Calculated properties

r2SCAN+rVV10 with HSE06 band edges gives Pnma MoO3(100) on P63mc InN(10-10) a valence band offset of MoO3 with respect to InN of -2.25 eV and a conduction band offset of MoO3 with respect to InN of 0.272 eV.
r2SCAN+rVV10 gives Fm-3m Co(100) on Fm-3m SrPo(100) a closest atomic contact across the interface of 3.00 angstrom and an interface dipole potential of 1.59 eV.
r2SCAN+rVV10 predicts that the cubic Li(100)/orthorhombic Zr2Se(110) interface, lattice match 3 has a work of separation W_sep of 1.50 J m⁻², a closest atomic contact across the interface of 2.46 angstrom and a work function of Li minus that of Zr2Se of -0.490 eV.
DD-r2SCANH with spin-orbit coupling gives BiGaHf2O8 (#3) a computed VBM–CBM gap of 3.79 eV.
r2SCAN+rVV10 with HSE06 band edges gives an orthorhombic TiSi(210)/orthorhombic BeSiN2(010) Schottky contact (remark: this method failed a lab check: a barrier's change between two metals on one substrate) an n-SBH of 3.45 eV and a p-SBH of 3.05 eV.
r2SCAN+rVV10 with HSE06 band edges predicts that a hexagonal NbGe2(10-10)/cubic AlP(110) Schottky contact (remark: this method failed a lab check: a barrier's change between two metals on one substrate) has an n-SBH of 0.759 eV and a p-SBH of 1.51 eV.
r2SCAN+rVV10 predicts that the cubic CdO(100)/trigonal GeO2(10-11) interface has a closest atomic contact across the interface of 1.76 angstrom.
r2SCAN+rVV10 gives the cubic Li2S(110)/cubic CuBr(110) interface a work of separation W_sep of 0.903 J m⁻², a closest atomic contact across the interface of 2.20 angstrom and an interface dipole potential of -0.975 eV.